{"compound": "Mn5GeSi2", "space_group": "Amm2", "method": "r²SCAN+rVV10", "largest site-resolved magnetic moment [Bohr magnetons]": 3.30, "magnetisation μ0M [T]": 1.61, "magnitude of the spin polarization at the Fermi level [%]": 6, "energy advantage of parallel spin alignment over the best alternative arrangement [meV per magnetic atom]": 34}
{"compound": "D03-ordered triiron aluminide", "experiment": "ordered moment 2.16 μB (DO3, for Fe, 298 K, Fe_II site (8 Fe neighbours), spin moment, neutron diffraction), saturation magnetisation 1.4 T", "method": "DFT (r2SCAN)", "largest site-resolved magnetic moment [Bohr magnetons]": 2.64, "magnetisation μ0M [T]": 1.79, "magnitude of the spin polarization at the Fermi level [%]": 71, "energy advantage of parallel spin alignment over the best alternative arrangement [meV per magnetic atom]": 121}
{"compound": "tetragonal Mn2AgZn9", "space_group": "No. 123", "method": "DFT (r2SCAN)", "largest site-resolved magnetic moment [Bohr magnetons]": 3.58, "magnetisation μ0M [T]": 0.00, "magnitude of the spin polarization at the Fermi level [%]": 0.00}
{"compound": "Ba4Te3", "space_group": "I-43d", "method": "DFT (r2SCAN)", "largest site-resolved magnetic moment [Bohr magnetons]": 0.16, "magnetisation μ0M [T]": 0.08, "magnitude of the spin polarization at the Fermi level [%]": 83, "energy advantage of parallel spin alignment over the best alternative arrangement [meV per magnetic atom]": 16}
{"compound": "Rb2NiO2", "space_group": "I4/mmm", "method": "r²SCANh", "largest site-resolved magnetic moment [Bohr magnetons]": 1.36, "magnetisation μ0M [T]": 0.00, "energy advantage of parallel spin alignment over the best alternative arrangement [meV per magnetic atom]": -4}
{"compound": "cubic Eu3InN", "space_group": "No. 221", "method": "DFT (r2SCAN)", "largest site-resolved magnetic moment [Bohr magnetons]": 6.61, "magnetisation μ0M [T]": 1.91, "magnitude of the spin polarization at the Fermi level [%]": 66, "energy advantage of parallel spin alignment over the best alternative arrangement [meV per magnetic atom]": 10}
{"compound": "rhombohedral Al31RuO48", "space_group": "No. 146", "method": "DFT (r2SCAN)", "remark": "the magnetic order is undecided", "largest site-resolved magnetic moment [Bohr magnetons]": 0.62, "magnetisation μ0M [T]": 0.02, "energy advantage of parallel spin alignment over the best alternative arrangement [meV per magnetic atom]": 0.0}
{"compound": "NiAs-type cobalt monoantimonide", "space_group": "No. 194", "method": "r²SCAN+rVV10", "largest site-resolved magnetic moment [Bohr magnetons]": 0.65, "magnetisation μ0M [T]": 0.00, "magnitude of the spin polarization at the Fermi level [%]": 0.00, "energy advantage of parallel spin alignment over the best alternative arrangement [meV per magnetic atom]": -10}